compound, space group, case, functional, remark, result
ZnInGaO4 (indium gallium zinc oxide), R3m, substitutional Cr on the Ga site, hybrid DFT (HSE06), -, trap level Et − Ev (2+/1+) 0.23 eV; trap depth Ec − Et (2+/1+) 2.80 eV; trap level Et − Ev (1+/0) 1.58 eV; trap depth Ec − Et (1+/0) 1.45 eV
hexagonal lanthana, -, missing La atom adjacent to substitutional Y on the La site, DFT (r2SCAN), the host may rearrange around Y_La–v_La(-1), trap level Et − Ev (1-/3-) 0.88 eV